Simulation summary

Crystal & Symmetry & Theory & Result \\
\hline
Zn3PdY2 & Pmm2 & r2SCAN meta-GGA & real part of the dielectric function at 633 nm -13; dielectric loss factor ε″ at 633 nm wavelength 12 \\
Ga7Ni16Zr6 & Fm-3m & r2SCAN meta-GGA & EFG V_zz (Zr) 4.85 ×10²¹ V/m²; EFG asymmetry parameter η at the Zr site 0.00; abs(C_Q) for Zr 20.6 MHz; position of the highest-frequency peak in the zirconium NQR spectrum 6.19 MHz \\
RhCaO3 & Cmcm & r2SCAN meta-GGA & N(E_F) 0.30 per eV per atom \\
Cu2TlCs3Br8 & P-3m1 & r2SCAN+rVV10 & electron effective mass in the ab plane 0.35 m₀; m_e*[001] 14 m₀ \\
Zn4AuNb & P6/mmm & r2SCAN meta-GGA & Nb 4d partial density of states at the Fermi level per eV per Nb atom 1.30; Au 5d partial density of states at the Fermi level per eV per Au atom 0.093; Zn 3d partial density of states at the Fermi level per eV per Zn atom 0.011 \\
SnFe2MgO6 & R3 & r2SCAN+U & effective density of states in the valence band at 300 K 1.4e+20 per cm³; VB1–VB2 splitting in the spin channel of the VBM 0.00 eV; ΔE to VB top of opposite spin 0.06 eV \\
Sr3MnSnO7 & I4mm & r2SCAN+U & VB1–VB2 splitting in the spin channel of the VBM 0.00 eV \\
In3CuTi12 & P4/mmm & r2SCAN meta-GGA & μ_0M_s 0.11 T; spin polarisation at the Fermi level -7 % \\
Ca3PtSb2 & Pnma & r2SCAN+rVV10 & Bader volume averaged over Ca sites 15.2 Å^3; Bader volume averaged over Pt sites 30.4 Å^3; Bader volume averaged over Sb sites 43.9 Å^3 \\
Sc2SmRb3Te6 & C2/m & r2SCAN+rVV10 & formation energy per atom -1.53 eV per atom \\
Ga2AuMg2 & C2/m & r2SCAN meta-GGA & imaginary part of the dielectric constant due to interband transitions at 3 eV 14; imaginary part of the dielectric constant due to interband transitions at 5 eV 3.5 \\
GaAg2BaS4 & I222 & r2SCAN meta-GGA & imaginary part of the dielectric constant due to interband transitions at 3 eV 1.0; imaginary part of the dielectric constant due to interband transitions at 5 eV 7.3 \\